Simulation summary

Mg3Pt12Ag (space group No. 123) | r²SCAN+SOC | density of states N(E) averaged over approximately EF ± 0.4 eV 0.757 states/eV per atom
CdSnO3 (space group No. 161) | DFT-PBEsol | bulk modulus 164 GPa; vs experimental value: CdSnO3 (phase not stated): bulk modulus 185 GPa